polar dissociation of an isolated Os(OH)$_{4}$ molecule to Os(OH)$_{3}$⁺ and OH⁻ by electron impact by B2GP-PLYP-D3(BJ)//ωB97X-D3(BJ) (remark: not checked against measurements; a ground state's spin is unsure) -> thermodynamic threshold energy at 0 K 9.21 eV
MeOH adsorbed on hydroxylated bixbyite Y2O3(111), with 3.1 bridging OH per nm², coverage 0.52 per nm², intact by r2SCAN+rVV10 (remark: a bond of the surface opens) -> shortest O_ads–Y_surf bond distance 2.39 Å, shortest O-H···O hydrogen bond length, from the adsorbate's H to the acceptor 1.52 Å, largest adsorption-induced change in O-H bond length 0.065 Å, largest adsorption-induced change in C-O bond length 0.004 Å, largest adsorption-induced change in C-H bond length 0.002 Å
zinc blende Si$_{0.5}$Ge$_{0.5}$, interstitial carbon, an ordered alloy, charge -1, spin 1/2, about Cs symmetry, nucleus: Ge with 1 C at 1.88 Å and 2 Si at 2.32 Å, with the most spin by DD-PBE0 on HSE06 geometries -> net unpaired spin inside the atomic Voronoi polyhedron 0.376 electrons
stepped Ru(10$\bar{1}$5) with one Ru atom at a depth of 0.8 Å replaced by Ta by rev-vdW-DF2 -> height of the tantalum atom over the uppermost atoms of the pristine surface -0.63 Å, Ta offset from the lattice site 0.13 Å, shortest Ta–Ru distance 2.64 Å, Bader charge on Ta 1.12 e, largest shift in a host atom's position 0.05 Å
Σ73 (981)[-111] symmetric tilt grain boundary in bcc W by PBEsol + SOC + Landauer transport (remark: the same calculation in r2SCAN missed its lab check) -> specific resistance 0.876 fΩ m², R̄ 39.9 %, G/A (Landauer) 0.4550 ×10¹⁵ S/m²
interstitial hydrogen in amorphous indium gallium tin oxide (In:Ga:Sn = 4:1:1), structure 1, 155 atoms per cell by HISS + transition-state theory with r2SCAN prefactors (remark: a learned potential made the glass; the activation energy is too high, to judge by measurements) -> log₁₀(D / cm² s⁻¹) in charge state +1 at 100 °C -20.7, log₁₀(D / cm² s⁻¹) in charge state +1 at 200 °C -16.5, log₁₀(D / cm² s⁻¹) in charge state +1 at 300 °C -13.8, log₁₀(D / cm² s⁻¹) in charge state +1 at 400 °C -12.0
Y- and Ta-codoped o-Hf$_{0.5}$Zr$_{0.5}$O$_{2}$ (Pca2₁), Y at 6.25% and Ta at 6.25% of the cation sublattice, (001) film, +2% epitaxial strain, one Hf$_{14}$Zr$_{14}$Y$_{2}$Ta$_{2}$O$_{64}$ SQS supercell by r2SCAN+rVV10 -> calculated density 8.001 g/cm³, effective frequency of the polar phonons 279 cm⁻¹
free pair of neutral selenium and niobium atoms, lowest-lying state found, central collision (b = 0), energy in the centre-of-mass frame by scalar-relativistic MP2 (remark: not checked against measurements) -> internuclear separation at closest approach for E = 3000 eV 0.4481 Å
alpha-quartz SiO$_{2}$ (P3$_{2}$21), oxygen–tin defect pair (O$_\text{i}$–Sn$_\text{Si}$), charge +2, spin 1, about C1 symmetry, nucleus: O with 1 O at 1.22 Å and 1 Si at 1.92 Å, 1.22 Å from the atom with the most spin by r2SCAN on HSE06 geometries (remark: in a test radical the isotropic part was over 25% off the all-electron value) -> Fermi contact hyperfine coupling a$_{iso}$ of ¹⁷O -55.9 MHz, axial component of the ¹⁷O hyperfine tensor, (A∥ − A$_{iso}$)/2 32.8 MHz
silicon nitride cluster model Si(NHSiH$_{3}$)$_{2}$(NH$_{2}$)-NHSiH$_{3}$ at the first transition state of its H$_{3}$PO$_{4}$-facilitated Si–N hydrolysis in water, 3 further explicit waters, etchant at 1 mol/L, associative path; at this point: Si-O forms by ωB97M-V/SMD//B3LYP-D4 -> Si-N Wiberg bond order (bond to the leaving group) 0.79, IAO partial charge of the central Si 1.72 e, IAO atomic charge on the departing N atom -1.18 e, Wiberg bond order (WBO) of the forming silicon–oxygen bond 0.20
gas-phase fragmentation of the CF$_{3}$CO⁻ anion to CF$_{3}$⁻ and neutral CO, parent molecule: trifluoroacetyl radical by ωB97M-V//ωB97X-D3(BJ) (remark: not checked against measurements) -> fragmentation energy at 0 K 0.04 eV
gaseous Si(SiH3)3, name: tris(silyl)silicon by r2SCAN-D4//ωB97X-D3(BJ) (remark: not checked against measurements) -> vertical ionization potential 7.93 eV, vertical first electron affinity 1.61 eV, EA (adiabatic) 2.36 eV, anion vertical detachment energy 3.19 eV
InGaZnO$_{4}$ (amorphous), O atom (bonded to 1 In and 2 Ga; 2.77 Å from the defect) at interstitial H (charge +1; as a hydroxyl; nearest metals Ga at 2.4 Å, In at 2.5 Å, In at 2.7 Å, In at 2.9 Å and In at 3.0 Å) by r2SCAN meta-GGA (remark: not checked against measurements; a learned potential made the glass; without the cell's charged background, about 0.2 eV higher per unit of positive charge; with the core hole its sign may differ) -> initial-state chemical shift of the O 1s binding energy from its mean in the defect-free film 0.12 eV, change in the atom's initial-state O 1s binding energy on introducing the defect 0.00 eV
zinc-blende BP (F-43m), As on B's site by G0W0 from r2SCAN + r2SCAN relaxation energies (remark: not converged with the cell's size; not checked against measurements) -> (+2/+1) defect level above the top of the valence band 1.07 eV
SiH$_{3}$I on δ-Ni$_{2}$Si(100), Ni-terminated, in the b < a < c axis setting by detailed balance with unit sticking on r2SCAN+rVV10//rev-vdW-DF2 (remark: the same calculation in rev-vdW-DF2 missed its lab check on binding energies) -> log10(k$_{d}$/s⁻¹) for desorption at 200 °C -10.8, log10(k$_{d}$/s⁻¹) for desorption at 300 °C -6.0, log10(k$_{d}$/s⁻¹) for desorption at 400 °C -2.7
reaction Ti(N(CH3)2)2* → Ti(N(CH3)2)* + N(CH3)2* on Si-terminated C49-TiSi2(021) (axes a < c < b) by r2SCAN+rVV10//rev-vdW-DF2 (remark: the same calculation in rev-vdW-DF2 missed its lab check) -> reaction barrier measured from the adsorbed reactant 0.38 eV
amorphous Ta$_{2}$O$_{5}$ with an areal OH density of 4.7 groups/nm², reaction O-H* + O-Hf(NMe2)3* → (O)2Hf(NMe2)2* + HNMe2 (later ligand exchange; following O-H* + Hf(NMe2)4 → O-Hf(NMe2)3* + HNMe2; the grafted Hf is bonded to one O and one OH of the surface), slab model with a 1.27 nm² lateral cell by RPBE//r2SCAN+rVV10 (remark: r2SCAN+rVV10 missed its lab check on barriers; one patch of a glass that a learned potential made) -> E$_{a}$ (relative to the path's starting point) 0.74 eV, energy barrier of the reverse surface reaction, from adsorbed products 1.32 eV, energetic span δE, max(E$_{j}$ − E$_{i}$) with state j after state i, desorption included 1.08 eV
polar orthorhombic (Pca21) HfO2 with Sn on 3.12% of the cation sites, stress-free, one quasi-random Hf31SnO64 cell, uniform polarization reversal through the tetragonal structure by HSE06 on r2SCAN+rVV10 geometries -> calculated VBM–CBM gap (at the transition state) 5.88 eV
the reaction CCC* → C2* + C* on Si-terminated NbSi2(10-12) by rev-vdW-DF2 (remark: this method missed its lab check; the surface itself rearranges; the saddle has no imaginary mode on a rigid slab; the barrier may be too low, as DFT didn't follow the whole path) -> reaction barrier measured from the adsorbed reactant 2.05 eV
BaTiO$_{3}$ perovskite, single-domain R3m film, (110) orientation, biaxial strain of 0%, a ≤ b in pseudocubic notation, fixed cell at 0 K by r2SCAN+rVV10 with PBEsol's Born charges and ε∞ (remark: this method missed its lab check; the cell is polar, so this may be a frozen ferroelectric's response) -> smallest principal component of the static permittivity tensor 28.5, intermediate principal value of the static permittivity tensor 57.5, maximum principal static relative permittivity 58.1
otherwise clean Ge(001)-2×1 at ε∥ = −1.5%, reaction Cl* + H* → HCl(g) (recombinative desorption) at neighbouring atoms of two dimers in one row (Ge-Cl and Ge-H), slab model with a 2.48 nm² lateral cell by rev-vdW-DF2//r2SCAN+rVV10 (remark: not checked against measurements) -> reaction energy to the separated products 1.42 eV, energy change of reaction up to the adsorbed products 1.08 eV, energy cost of desorbing the gaseous product from the surface 0.34 eV
slab model of the orthorhombic Pca21 Hf$_{0.5}$Zr$_{0.5}$O$_{2}$ (100) surface (free-standing, 5 cation layers), P ∥ c, alternating Hf/Zr planes, unpassivated by one-shot HSE06 on r2SCAN+rVV10 orbitals and geometries (remark: not checked against measurements) -> γ$_{surf}$ (mean of both faces) 1.44 J/m2, energy above the bulk monoclinic (P21/c) polymorph 523.4 meV per cation, bulk energy of the parent phase with respect to monoclinic P21/c bulk 66.1 meV per cation
Lu2Pt (Pnma), r2SCAN structure, axes b < a < c by r2SCAN meta-GGA -> areal ballistic conductance for transport normal to the (111) plane 0.370 ×10¹⁵ S/m²
Cu (Fm$\bar{3}$m), F trapped at a vacancy, F neighboring 12 Cu, incl. vacancy formation, μ_F from HF with H$_{2}$ as product by r2SCAN+rVV10 on rescaled r2SCAN geometries (remark: not checked against measurements) -> E$_{sol}$ (no ZPE) 2.09 eV